Simulation summary

## ordered Sn<sub>0.5</sub>Ge<sub>0.5</sub> (space group P6<sub>3</sub>mc), (11-20) plane strained biaxially by -1.2%
PET-OMAD-S (machine-learned potential) results
E<sub>strained</sub> − E<sub>unstrained</sub>: 2.355 meV per atom
⟨σ<sub>∥</sub>⟩ (tension positive): -1.086 GPa

## GeBiSbSe<sub>4</sub> (space group I-4m2)
DFT-LDA results
theoretical density: 6.682 g/cm³
nearest-neighbor distance averaged over all atoms: 2.790 angstrom
lattice constant a: 5.675 angstrom
lattice parameter c: 11.10 angstrom
average Se-site bond length (first coordination sphere): 2.831 angstrom